Simulation summary

Formula & Symmetry & Functional & Remark & Highest Γ-point phonon frequency [cm-1] \\
\hline
monoclinic AuCoS$_2$ & P2/c, No. 13 & MACE-MPA-0 (machine-learned potential) & without LO-TO splitting & 341 \\
tetragonal AuMgSr$_2$ & P4/mmm, No. 123 & PBEsol & without LO-TO splitting & 161 \\
Ti3TaGa2C2 & P3m1 & PBEsol & without LO-TO splitting & 684 \\
rhombohedral AsInTeZn & R3m, No. 160 & PBEsol & without LO-TO splitting & 226 \\
Ni3Au2CuSn6 & P-3m1 & PBEsol & without LO-TO splitting & 241 \\
tetragonal Al$_4$CoIr$_5$ & P4/mmm, No. 123 & PET-OMat-S (machine-learned potential) & without LO-TO splitting & 424 \\
orthorhombic B$_3$IrNb & Cmcm, No. 63 & PET-MAD-S 1.6 (machine-learned potential) & without LO-TO splitting & 796 \\
Ca4PdAg & P4/mcc & SevenNet-0 (machine-learned potential) & without LO-TO splitting & 174 \\
orthorhombic Co$_2$Cu$_5$ & Immm, No. 71 & PET-OMat-S (machine-learned potential) & without LO-TO splitting & 255 \\
tetragonal Pd$_8$Sn & I4/mmm, No. 139 & SevenNet-l3i5 (machine-learned potential) & without LO-TO splitting & 167 \\
cubic MnTiVW & F-43m, No. 216 & PBEsol & without LO-TO splitting & 304 \\
hexagonal Au$_2$In$_3$IrY$_3$ & P-62m, No. 189 & PBEsol & without LO-TO splitting & 174 \\
tetragonal FeHf$_3$Rh$_2$ & P4/mmm, No. 123 & r²SCAN & without LO-TO splitting & 197 \\
monoclinic Cl$_4$NaOTa & C2/m, No. 12 & rev-vdW-DF2 & without LO-TO splitting & 480 \\
triclinic Cl$_4$Sr & P-1, No. 2 & PBEsol & without LO-TO splitting & 361 \\
tetragonal AcNaPb2S4 & I4/mmm, No. 139 & PET-OMat-S (machine-learned potential) & without LO-TO splitting & 209 \\
orthorhombic GaIn$_4$N$_5$ & Imm2, No. 44 & PBEsol & without LO-TO splitting & 617 \\
hexagonal AlCu$_3$Ti$_2$ & P6$_3$/mmc, No. 194 & EAM (force field) & without LO-TO splitting & 386 \\
tetragonal Au$_6$CuIn$_2$ & P4$_2$/mnm, No. 136 & PBEsol & without LO-TO splitting & 154 \\
orthorhombic AlAs$_2$Ga$_2$P & Imm2, No. 44 & PBEsol & without LO-TO splitting & 415 \\
Fe4Al3 & I4/mmm & MACE-MPA-0 (machine-learned potential) & without LO-TO splitting & 357 \\
tetragonal CoMn$_2$Ni & I-4m2, No. 119 & r²SCAN & doubtful: it relaxed to a cell whose proportions differ from the given one's by over 8%; without LO-TO splitting & 288 \\
Re2SSeTe2 & P-1 & MACE-MPA-0+D3(BJ) (machine-learned potential) & without LO-TO splitting & 385 \\
orthorhombic Ca$_3$In$_2$Mg$_2$ & Immm, No. 71 & BLYP & without LO-TO splitting & 261 \\